r2SCAN+D3(BJ) gives PdPt3W2 (Pmm2, No. 25) a density of states within about 0.4 eV of the Fermi level of 0.503 states/eV per atom. r2SCAN+D3(BJ) gives a nanosheet of tin(IV) selenide (R-3m, No. 166) (5-layer-thick film) a cleavage energy of 0.29 J/m2. r2SCAN meta-GGA gives neutral interstitial palladium (Pd_i) in PdPt2Y (P4/mmm, No. 123) (32 atoms per supercell) a density of states within about 0.4 eV of the Fermi level of 0.502 states/eV per atom. HSEsol gives Sr2Rh4Sn3Bi (P-4m2) a density of states within about 0.4 eV of the Fermi level of 0.455 states/eV per atom.